Simulation summary

fcc iridium (Fm-3m, #225) (biaxial ε∥ = +0.8%, (111) plane) was studied in GFN1-xTB (tight binding), where its strain energy per atom equals 2.387 meV/atom and its mean in-plane normal stress in the tension-positive convention equals 2.875 GPa.
Mg2SeTe (P3m1) was studied in PBEsol, where its volume equals 29.6 Å³ per atom.
tetragonal Na₂LiSbSe₄ (I-4, #82) was studied in rMGGAC, where its harmonic mean of the directional hole effective masses equals 5.545 m_e.
tetragonal Al₂BP₂As (I-4m2, #119) was studied in PBEsol (remark: doubtful), where its ε(0) equals 12.1.